Computed values

Calculations on Li3MgO5Os [No. 15] with DFT (r2SCAN) yield a maximum magnetic moment on an individual atom of 1.25 μ_B and a magnetization of 0.00 T.
With DFT (r2SCAN), we obtain for Br4CsRe [No. 123] a maximum magnetic moment on an individual atom of 0.69 μ_B, a magnetization of 0.00 T and a FM stabilisation energy against the most favourable competing order of -134 meV per magnetic atom.
With DFT (r2SCAN), we obtain for Ce2O2S [No. 164] a maximum magnetic moment on an individual atom of 0.90 μ_B.
Calculations on CrCsSe2 [No. 166] with DFT (PBE) yield a maximum magnetic moment on an individual atom of 2.95 μ_B, a magnetization of 0.00 T and a FM stabilisation energy against the most favourable competing order of 0.0 meV per magnetic atom.
Calculations on Co3Fe2Sc [No. 160] with DFT (r2SCAN) yield a maximum magnetic moment on an individual atom of 3.19 μ_B, a magnetization of 1.48 T, an absolute spin polarisation at the Fermi level of 68 % and a FM stabilisation energy against the most favourable competing order of 166 meV per magnetic atom.
With r2SCAN+rVV10, we obtain for CaCrP [No. 129] a maximum magnetic moment on an individual atom of 3.37 μ_B, a magnetization of 0.00 T, an absolute spin polarisation at the Fermi level of 0.0 % and a FM stabilisation energy against the most favourable competing order of -552 meV per magnetic atom.
With DFT (r2SCAN), we obtain for As4Ba2MnRu3 [No. 129] a maximum magnetic moment on an individual atom of 3.93 μ_B, a magnetization of 0.00 T, an absolute spin polarisation at the Fermi level of 0.0 % and a FM stabilisation energy against the most favourable competing order of -427 meV per magnetic atom.
Calculations on FeKO5Sb2 [No. 5] with r2SCAN+U yield a maximum magnetic moment on an individual atom of 3.72 μ_B, a magnetization of 0.00 T and a FM stabilisation energy against the most favourable competing order of -108 meV per magnetic atom.
With r2SCAN+U, we obtain for Cs2FeF5 [P4/mmm] a maximum magnetic moment on an individual atom of 4.05 μ_B, a magnetization of 0.00 T and a FM stabilisation energy against the most favourable competing order of -46 meV per magnetic atom.
With r2SCAN+rVV10, we obtain for KMn2NaO4 [No. 12] a maximum magnetic moment on an individual atom of 3.14 μ_B, a magnetization of 0.00 T and a FM stabilisation energy against the most favourable competing order of -78 meV per magnetic atom.
Calculations on UO2 [Immm] with DFT (r2SCAN) yield a maximum magnetic moment on an individual atom of 1.66 μ_B, a magnetization of 0.00 T and a FM stabilisation energy against the most favourable competing order of -7.9 meV per magnetic atom. In the lab, UO2 (fluorite, Fm-3m) shows an ordered moment of 1.8 μB (for U, 0 K).
Calculations on MoO5P [No. 9] with r2SCAN+U yield a maximum magnetic moment on an individual atom of 0.43 μ_B, a magnetization of 0.00 T and a FM stabilisation energy against the most favourable competing order of -6 meV per magnetic atom.